Calculated properties

trigonal Mg6S2Se3Te [P3m1], Br substituting for Se (site 1 of 3), 1/12 substitution by MACE-MPA-0 (machine-learned potential) -> substitution energy 0.35 eV